Calculated properties

| formula | space group | method | heat of formation [eV/atom] |
|---|---|---|---|
| CsKAgGaF6 | F-43m | WC | -2.4 |